Formula; Space group; Case; Theory; Lattice thermal conductivity within one 100 nm grain (a) [W/(m K)]; Lattice thermal conductivity within one 100 nm grain (b) [W/(m K)]; Lattice thermal conductivity within one 100 nm grain (c) [W/(m K)]
Al(IO3)3; P63; at 600 K; r²SCAN; 1.2; 1.2; 1.1
Sc₃GaO₆; Cmc2₁; at 300 K; r²SCAN; 3.7; 2.7; 4.1
Ca₂GaTaO₆; P2₁/c; at 600 K; r²SCAN; 2.8; 2.6; 2.8
Zn₃Ga₂Cr₁₂S₂₄; I-4m2; at 300 K; r²SCAN; 6.6; 6.6; 4.1
CaLaGaO₄; Pnma; at 300 K; r²SCAN; 2.9; 5.2; 3.9
lithium pyrophosphate; P-1; at 600 K; r²SCAN; 2.5; 2.3; 2.5
Ba₄Nb₂TeO₁₂; R3m; at 300 K; r²SCAN; 2.1; 2.1; 1.4
ZnAl2Se4; I-4; at 300 K; r²SCAN; 4.2; 4.2; 4.8
tugtupite (Na₄BeAlSi₄O₁₂Cl); -; at 600 K; r²SCAN; 1.8; 1.8; 1.6
BiInGa₂S₆; C2/c; at 300 K; r²SCAN; 0.76; 0.70; 0.98
GaAlS₃; Cc; at 300 K; r²SCAN; 4.2; 3.3; 5.5
Cu₂WO₄; P-1; at 300 K; r²SCAN; 1.4; 0.83; 1.1
BaCaSi; P4/nmm; at 600 K; r²SCAN; 1.2; 1.2; 0.56
KMgP; P4/nmm; at 300 K; r²SCAN; 4.4; 4.4; 1.5
RbTbSe₂; R-3m; at 600 K; r²SCAN+rVV10; 1.6; 1.6; 0.89
SrCa₅Te₆; C2/m; at 600 K; r²SCAN+rVV10; 2.4; 2.2; 2.4
CaZn₇O₈; P3m1; at 300 K; r²SCAN; 7.5; 7.5; 8.8
Cu2ScAlO4; P-3m1; at 600 K; r²SCAN; 5.6; 5.6; 7.0
Sr₄CrMoO₈; C2/m; at 600 K; r²SCAN+U; 2.6; 2.1; 2.6
Y₃RuO₇; Amm2; at 300 K; r²SCAN; 2.5; 1.7; 1.6
Na2BeGeO4; P21/c; at 300 K; r²SCAN; 3.4; 2.8; 2.5
ordered Mg₀.₂₅Hg₀.₅Cd₀.₂₅Se; I-42m; at 300 K; r²SCAN+rVV10; 0.60; 0.60; 0.33
AcBrClF; R3m; at 300 K; r²SCAN+rVV10; 2.4; 2.4; 0.46
CsErZnSe₃; Cmcm; at 600 K; r²SCAN+rVV10; 1.1; 0.31; 0.68